Computed values

[r²SCAN] Cr2 Cu1 Se4 in I41/amd: density of states within about 0.4 eV of the Fermi energy = 0.296 states/eV per atom, spin polarisation of the electronic states near the Fermi level = 51.50 %, max. atomic spin moment ms = 3.026 Bohr magnetons; vs experiment: Cr2 Cu1 Se4 (spinel, Fd-3m): ordered moment 2.8079 μB (for Cr, 4.2 K, B site)
[MS-PBEl] Co7 Pt1 in Fm-3m: density of states within about 0.4 eV of the Fermi energy = 0.786 states/eV per atom, spin polarisation of the electronic states near the Fermi level = -61.88 %, max. atomic spin moment ms = 1.897 Bohr magnetons
[TM] C2 Cr2 Mo1 Nb1 in P4mm, (110) slab, 8.6 Å film: work function = 4.58 eV
[PET-OMat-S (machine-learned potential)] Fe1 Mn1 Sn1 Ta1 in F-43m, (110) slab, 6.4 Å film: surface energy = 1.82 J/m2
[HISS+SOC] Pb4SnS3Se2 in Imm2, (100) surface, 8.4 Å film (remark: doubtful: it includes the strain energy of another functional's geometry): surface energy = 0.17 J/m2
[PET-OMat-S (machine-learned potential)] Al1 Fe2 Mn1 in F-43m, neutral Mn vacancy (V_Mn), 32-atom cell, from the pure elements: E_f = 0.92 eV
[HSE06] Mg1 S1 Se2 Zn2 in P3m1, (11-20) slab, 4.0 Å film: electron affinity (EA) = 3.01 eV
[HISS] Cu1 La2 Sn6 in Amm2, (010) slab, 8.9 Å film: calculated electronic band gap = 0.00 eV
[r²SCAN+rVV10] Heusler MnFe2Si, Mg at the Si position (Mg_Si), 1 in 8 (remark: doubtful: it includes the strain energy of another functional's geometry): substitutional energy = 4.12 eV
[HSE06] C2 Fe1 Sc1 in P4/nmm, (100) slab, 8.3 Å film (remark: doubtful: the k-mesh, or the interpolation on it, may be too coarse): work function = 3.46 eV
[r²SCAN] Sn7Si5 in Cm: V/N = 30.8 Å³ per atom
[LDA] Pt12GaPbAl2 in I4/mmm (remark: doubtful: it includes the strain energy of another functional's geometry): alloy formation enthalpy from the P4/mmm parent compounds Pt6PbAl and Pt6GaAl = 11.85 meV atom⁻¹
[vdW-DF3-opt1] C1 Ge2 Si2 in Cm, (010) slab, 5.4 Å film (remark: doubtful: it includes the strain energy of another functional's geometry): surface energy = 1.45 J/m2
[r²SCAN] In5Se6 in C2/m, Cl substituting for Se (site 2 of 2), 5.56% Cl: unit-cell parameter a = 6.987 Å, b-axis length = 12.09 Å, lattice parameter c = 7.265 Å, average bond length at the dopant site (5 nearest neighbors) = 2.976 Å, relative change in mean atomic volume = 2.311 %
[rVV10] H2 Hf1 Se1 in R-3m, sheet, 2 layers: electron affinity (EA) = 4.81 eV
[HSE06] Al1 Ge3 Pt4 Sr2 in P-4m2, In at the Ge position (In_Ge) (4-fold site), 1 in 12: density of states within about 0.4 eV of the Fermi energy = 0.429 states/eV per atom
[r²SCAN] W3RuIr2 in P4/mmm: unit-cell parameter a = 2.767 Å, lattice parameter c = 11.63 Å, mass per unit volume = 19.34 g/cc, mean distance to the closest neighbouring atom = 2.742 Å, separation of the closest pair of atoms = 2.731 Å
[GGA-PBEsol] IrRhZn4Si2 in P-6m2: density of states within about 0.2 eV of the Fermi energy = 0.180 states/eV per atom, G_VRH = 68.27 GPa, Hill-averaged Young's modulus = 179.4 GPa, elastic stiffness c11 = 299.0 GPa, elastic stiffness c12 = 178.4 GPa, elastic stiffness c13 = 63.54 GPa
[vdW-DF] Ge4 Ru2 Y3 in C2/m: density of states within about 0.2 eV of the Fermi energy = 0.477 states/eV per atom
[r²SCAN] Mg1 N5 Zr4 in I4/m (remark: doubtful): ΔHf = -1.88 eV per atom
[r²SCAN+rVV10] Nb3Si2 in P4/mbm, Pt substituting for Si, 1 in 12: substitutional energy = 0.12 eV
[LDA] V2CrMn in Fm-3m, neutral N interstitial, 32-atom cell, from the pure elements (remark: doubtful: it includes the strain energy of another functional's geometry): E_f = -1.80 eV
[G0W0+BSE] Sr7PbO8 in Fm-3m: n(589 nm) with excitonic effects = 2.146
[GGA-PBEsol] Sc1 Zn2 in P6/mmm, neutral Zn vacancy (V_Zn), 36-atom cell, Sc-rich: E_f = 1.23 eV
[PBEsol+D3] Cs2CeI6 in Fm-3m (remark: doubtful: it includes the strain energy of another functional's geometry): ΔHf = -1.75 eV per atom
[LDA] In1 Pd3 Ti2 in P-3m1, Zr at the Ti position (Zr_Ti) (next to 3 In, 8 Pd and 3 Ti), 1 in 12: density of states within about 0.4 eV of the Fermi energy = 0.964 states/eV per atom
[r²SCAN+D3(BJ)] Ga6 In1 Sb7 in Cm, neutral Sb vacancy (V_Sb) (site 7 of 7), 42-atom cell: calculated gap between the highest occupied and lowest unoccupied levels = 0.000 eV
[GGA-PBEsol] Ga2 Nb1 V2 in P4/mbm: unit-cell parameter a = 6.750 Å, lattice parameter c = 3.208 Å
[LDA] Al1 Rh2 Ta1 in I4/mmm, (100) slab, 8.1 Å film: density of states within about 0.2 eV of the Fermi energy = 0.686 states/eV per atom
[r²SCAN+rVV10] La2 Sn1 Zn5 in P21/m, Y at the La position (Y_La) (15-fold site), 1 in 8: density of states within about 0.4 eV of the Fermi energy = 0.419 states/eV per atom
[r²SCAN] MgHfZrAg in P4mm: unit-cell parameter a = 3.195 Å, lattice parameter c = 8.215 Å, mass per unit volume = 7.956 g/cc, mean distance to the closest neighbouring atom = 2.942 Å, separation of the closest pair of atoms = 2.847 Å
[r²SCAN] Bi1 Cl6 Co1 Tl1 in P312, (11-20) slab, 6.7 Å film: max. atomic spin moment ms = 2.541 Bohr magnetons